compound  space group  theory  remark  ΔH_mix from the P43212 end members Ge and Si [meV/atom]
monoclinic Si3Ge  C2, #5  DFT (PBE)  doubtful: it includes the strain energy of another functional's geometry  25.80